{"formula": "Ba32Ga12O", "sg": "P1", "xc": "r2SCAN", "maximum local magnetic moment [μ_B]": 0.34, "J_s [T]": 0.01, "magnitude of the spin polarisation P at the Fermi energy [%]": 73}
{"formula": "Sr3GeO5", "sg": "Pa-3", "xc": "r2SCAN+rVV10", "total magnetic moment per atom [μB per atom]": 0.00}
{"formula": "Co3GeAs2", "sg": "Pnma", "case": "(031) facet", "xc": "r2SCAN", "E_ads(H) from r2SCAN [eV]": -0.31, "E_ads(S) from r2SCAN [eV]": -1.17, "r2SCAN-calculated ΔΔE_ads(H − S) [eV]": 0.86}
{"formula": "Y2C3", "sg": "I-43d", "case": "(110) facet", "xc": "r2SCAN", "remark": "on the first side of (110), with the saddle 0.15 eV below the gas", "r2SCAN activation energy for H2 dissociation from the gas phase [eV]": 0}
{"formula": "BaTm2O4", "sg": "P-6", "case": "(11-20) surface", "xc": "r2SCAN", "remark": "may be polar", "surface formation energy [J m-2]": 1.67}
{"formula": "LiGdMo2O8", "sg": "P2/c", "xc": "r2SCAN", "calculated electronic band gap [eV]": 3.36}
{"formula": "Bi2Cd3I12", "sg": "P-31m", "xc": "r2SCAN", "ρ_calc [g/cm3]": 5.33, "ΔE vs. competing phases [meV per atom]": 3, "cohesive energy E_c [eV atom⁻¹]": 1.98}
{"formula": "Mn11GaGe11O33(BO3)", "sg": "P1", "xc": "r2SCANh", "average volume per atom [A^3/atom]": 11.5}
{"formula": "Tl2ReO5", "sg": "P321", "xc": "HSE06", "calculated electronic band gap [eV]": 3.68}
{"formula": "Ta4GeC3", "sg": "P63/mmc", "xc": "PBEsol", "total magnetic moment per atom [μB per atom]": 0.00}
{"formula": "double perovskite Ba2ScNbO6", "xc": "G0W0 with the Bethe-Salpeter equation (from r2SCAN)", "calculated G0W0+BSE optical gap [eV]": 4.07, "lowest direct exciton energy (G0W0+BSE) [eV]": 4.07, "calculated exciton binding energy included in the optical gap [eV]": 0.57}
{"formula": "Zr4GaSi7", "sg": "Imm2", "xc": "r2SCAN", "calculated electronic band gap [eV]": 0.00}
{"formula": "Cu2Al3", "sg": "P-3m1", "case": "(01-12) facet", "xc": "r2SCAN", "surface formation energy [J m-2]": 1.09}
{"formula": "AcVO3", "sg": "I4/mcm", "xc": "HSE06", "maximum local magnetic moment [μ_B]": 1.47, "J_s [T]": 0.00, "energy by which FM order is favored over the best competing order [meV per magnetic atom]": -21}
{"formula": "Ac2RuRhGe2", "sg": "P-4m2", "case": "(001) facet", "xc": "PBEsol", "E_vac − E_F [eV]": 2.26}
{"formula": "Sr5Rh6Ga6", "sg": "Im-3m", "case": "(211) surface", "xc": "r2SCAN", "E_vac − E_F [eV]": 2.74}